Calculated properties

Calculations on Fe3AsO4F3 (space group R3, No. 146) with DFT-r2SCAN yield a net moment of 0.00 μB per atom. Calculations on MnI2O6 (space group P2_1, No. 4) with PBE+U yield a net moment of 0.00 μB per atom.